DFT results

PBEsol on r2SCAN+rVV10 geometries gives the Mo(110)/w-Zn0.67Mg0.33O(0001)/Mo(110) capacitor in short circuit (8 cation planes thick, ordered alloy with zigzag chains of the rarer cation, bcc Mo strained to fit the film, single domain) (remark: not checked against measurements; the electrode is strained by up to 5.3%; an interface reacted; carriers spilled into the film in r2SCAN+rVV10, so barriers and fields reflect a pinned band edge, not the interface) an internal electric field along the film normal (positive along the polarization) of 2.8 MV/cm. r²SCAN gives a Zn atom (neighbours O at 1.92, 1.94, 1.96 and 2.09 Å; nearest metal Zn at 2.97 Å; 2.47 Å from the defect) at interstitial H (charge +1; as a hydroxyl; nearest metals Zn at 2.4 Å, Zn at 2.5 Å, Zn at 2.5 Å, In at 2.8 Å and Zn at 2.9 Å) in amorphous In-Zn oxide (In:Zn = 2:1) (remark: not checked against measurements; a learned potential made the glass; without the cell's charged background, about 0.2 eV higher per unit of positive charge; with the core hole its sign may differ) an initial-state Zn 1s core-level binding energy shift relative to the Zn average in the defect-free film of 0.08 eV and an initial-state contribution to the Zn 1s binding energy shift, referenced to the same atom with no defect present of 0.55 eV. vdW-DF2 gives acetylacetone (enol) adsorbed on bare TaC(100) (coverage 0.78 per nm², intact) (remark: the same calculation in r2SCAN+rVV10 missed its lab check) a ΔE_ads (negative means binding) of -1.34 eV. HSE predicts that vanadium replacing aluminum in ordered In0.5Al0.5P (P-4m2) (remark: less sure for a partly filled d or f shell; this method missed its lab check) has a (−/0) CTL above the VBM of 1.54 eV and a (−/0) CTL below the CBM of 0.73 eV. optB88-vdW//rev-vdW-DF2 gives SiCl4 adsorbed on Ni-terminated δ-Ni2Si(100) (axes b < a < c) precovered with 5.7 CO per nm² (1.05 nm² cell) (remark: the same calculation in rev-vdW-DF2 missed its lab check on clean surfaces; it binds differently on the clean surface) a change in adsorption energy relative to the clean surface (positive = weaker binding) of 0.29 eV. RPBE predicts that the (101)[010] symmetric tilt grain boundary in C11b MoSi2 (pulled along its normal at 0 K with the lateral lattice held, 30-site bicrystal 3.2 Å across at its narrowest with boundaries 15 Å apart, 450 eV cutoff, strain counted from the clean bicrystal's length, tension positive) (remark: not fully relaxed) has a normal component of stress at 16.5% extension of 23.8 GPa and a normal component of stress at 18% extension of 23.9 GPa. r2SCAN with semicore states predicts that an O atom (bonded to 4 In at 2.15 to 2.23 Å) in amorphous oxide of In and Zn in the atomic ratio 5:1 (defect-free, quenched sample 3) (remark: such values missed their lab check; a learned potential made the glass) has a ¹⁷O NMR quadrupolar coupling parameter C_Q of -2.76 MHz. HSE06 on r2SCAN geometries gives an O atom (bonded to 1 Ga and 3 Zn; 3.66 Å from the defect) at interstitial H (charge -1; as a hydroxyl; nearest metals Zn at 2.5 Å, Zn at 2.6 Å, Zn at 2.7 Å, Zn at 2.8 Å and Zn at 2.9 Å) in amorphous oxide of Ga and Zn in the atomic ratio 1:5 (remark: such values missed their lab check; a learned potential made the glass; metals trap two of the electrons, and in HSE06 such forms are almost never as stable as charge +1; includes a lasting rearrangement of the glass; the sign means little, as η is near 1) a ¹⁷O NMR quadrupolar coupling parameter C_Q of 3.39 MHz. r²SCAN predicts that interstitial Sn in amorphous TiN (relaxed from the largest voids, mean over sites) (remark: not checked against measurements; a learned potential made the glass; the glass settled further at some sites; an estimate, as the glass settled further at some sites) has a solution energy referenced to bulk Sn of 2.12 eV. GGA-PBEsol predicts that silver cluster (n = 4) on a monolayer MoSe2 support (lowest form found, unreacted with the surface) (remark: the same calculation in r2SCAN+rVV10 missed its lab check) has an Eb = [n E_adatom/slab − E_cluster/slab − (n − 1) E_slab]/n of 0.87 eV, an E_form per atom (vs. bulk metal) of 1.40 eV, an Eb/n relative to isolated gas-phase atoms (positive = bound) of 1.69 eV and a reaction energy for dissociation into adsorbed fragments of 2 and 2 atoms of 1.32 eV. r²SCAN predicts that a Zn atom (bonded to 4 O; 3.82 Å from the defect) at interstitial H (charge -1; as H on metal; nearest metals Zn at 1.7 Å, Zn at 1.7 Å, Zn at 2.6 Å, Zn at 2.7 Å and Zn at 3.0 Å) in In-Ga-Zn oxide (amorphous, 2:1:3 metal atomic ratio) (remark: not checked against measurements; a learned potential made the glass; usually not the lowest form at this charge; includes a lasting rearrangement of the glass; without the cell's charged background, about 0.2 eV higher per unit of positive charge; with the core hole its sign may differ) has an initial-state Zn 1s core-level binding energy shift relative to the Zn average in the defect-free film of -0.12 eV and an initial-state contribution to the Zn 1s binding energy shift, referenced to the same atom with no defect present of 0.07 eV. PBEsol on rescaled r2SCAN geometries gives an unsupported Ø 0.87 nm nanowire with [0001] axial orientation, made of NbSi2 (P6222) (27 atoms per repeat, as Nb9Si18) (remark: partly reconstructed from the ideal cut; functionals differ widely on its moments) a density of states at the Fermi level of 0.547 states/(eV atom). LAK on r2SCAN geometries predicts that a Ga atom (bonded to 6 O at 1.89 to 2.25 Å) in amorphous oxide of In and Ga in the atomic ratio 1:2 (defect-free, quenched sample 3) (remark: such values missed their lab check; a learned potential made the glass) has a C_Q(⁷¹Ga) of 18.6 MHz. DD-PBE0 on r2SCAN+rVV10 geometries predicts that perovskite BaTiO3:Y,Al (6 Y_Ba + 6 Al_Ti per 8 f.u.) (one quasi-random cell, stress-free, space group Cc) (remark: not checked against measurements) has a calculated bandgap energy of 4.81 eV. HSE predicts that osmium replacing indium in InP (in its lowest form at each charge) has a change in charged-state formation energy at EF = VBM, q = +1, hydrostatic ΔV/V = -1.5% of -98 meV, a change in charged-state formation energy at EF = VBM, q = +1, hydrostatic ΔV/V = +1.5% of 95 meV, a ΔEf at -2% biaxial strain in the (001) plane, lowest-energy defect orientation, q = +1, EF = E_VBM of -49 meV, a ΔEf at +2% biaxial strain in the (001) plane, lowest-energy defect orientation, q = +1, EF = E_VBM of 244 meV, a strain-induced shift in formation energy for the lowest-energy defect orientation, uniaxial stress along [110], -1% strain, q = +1, EF = E_VBM of 21 meV and a strain-induced shift in formation energy for the lowest-energy defect orientation, uniaxial stress along [110], +1% strain, q = +1, EF = E_VBM of 61 meV. r2SCAN on r2SCAN+rVV10 geometries predicts that a surface Ru atom (bonded to 6 Al and 4 Ru, and to O of the adsorbate; level with the adsorbate-free surface's top heavy atom) beside intact adsorbed phenol on clean RuAl(110) (coverage 1.00 per nm²) has a Bader effective charge of ruthenium in the ground state of -1.57 e and a Ru Bader charge (core-hole state, incl. hole charge) of -1.43 e.